Calculated properties

interstitial Rh in amorphous MgAl₂O₄, q = +3, average of the lowest-energy sites of the cells / r²SCAN (remark: a learned potential made the glass) / q_Bader(Rh): 1.29 e / total magnetization: 0.0 Bohr magnetons
bare Rh(111), surface Rh atom (bonded to 9 Rh, and to Si of the adsorbate; 0.1 Å above the adsorbate-free surface's top heavy atom; one of 2 alike) beside reacted SiH2 (split into SiH (on Rh) and H (on Rh)), coverage 1.01 per nm² / r2SCAN on r2SCAN+rVV10 geometries (remark: other products may be lower) / Rh Bader charge (ground state): -0.38 e / Bader charge on Rh in the core-hole state, including the charge of the hole: -0.42 e
NbC (space group #225), vacancy-mediated migration of Rh, substitutional on the Nb site, paired with V_Nb / r²SCAN / Bader atomic charge of rhodium in the transition-state configuration: 0.30 e / transition-state rhodium magnetic moment: 0 Bohr magnetons / relaxation volume ΔV_rel at the transition state: 3.9 Å^3 / d_min(Rh-C) at the TS: 1.99 Å
an extra Rh atom in phosphosilicate glass with one P to eight Si, charge 0, mean over cells / r²SCAN (remark: the glass is a bond-switching model) / q_Bader(Rh) at the migration saddle: 0.09 e / transition-state total magnetic moment for migration: 1 Bohr magnetons / nearest-neighbor distance of Rh at the transition state of migration: 2.17 Å / deformation energy of the glass at the diffusion transition state: 0.74 eV